Simulation summary

BaSb$_{3}$ [#12], Mössbauer hyperfine parameters of 121Sb
functional: r2SCAN+rVV10
mean isomer shift against InSb: -1.15 mm/s

Zr$_{20}$Ge$_{13}$ [#10]
functional: r²SCAN
volume: 19.7 Å³/atom

Sr$_{2}$PtGe$_{2}$ [#12]
functional: r²SCAN
states at Fermi level with spin-orbit coupling: 0.36 per eV per atom

As2FeMg2Ru [C2/m]
functional: r²SCAN
electrons per atom (filled shells, As 4p): 4.3
band centre from the Fermi level (filled shells, As 4p): -4.46 eV

NaEuPd$_{4}$ [#216]
functional: r²SCAN
unscreened plasma energy of free electrons: 3.21 eV
lowest plasmon: 9.09 eV
plasmonic quality −ε1/ε2 at 633 nm: 0.21
sunlight absorbed by an opaque piece: 41 %
daylight through a 10 nm film: 27 %
mean interband ε2 from 800 to 2500 nm: 35

Ba$_{2}$Al$_{2}$S$_{5}$ [#15]
functional: r2SCAN+rVV10
volume: 25.6 Å³/atom

Y3GeS2 [Immm]
functional: r²SCAN
elastic constant (C11): 157 GPa
elastic constant (C12): 26.1 GPa
elastic constant (C13): 68.7 GPa
elastic constant (C22): 211 GPa
elastic constant (C23): 25.2 GPa
elastic constant (C33): 153 GPa

Y2PtZn [P21/m]
functional: r²SCAN
resistivity times mean free path along worst axis: 24.6 ×10⁻¹⁶ Ω m²